compound & case & theory & As–phenolic O bond length [Å] & arsenic–oxo bond distance [Å] \\
\hline
[AsO$_2$(C$_6$H$_4$O$_2$)]³⁻ anion in water & trigonal pyramidal, singlet, ligand bound by 1 phenolic O; ligand, in any protonation state: catecholate & B3LYP-D4/C-PCM with no outer waters & 2.021 & 1.734 \\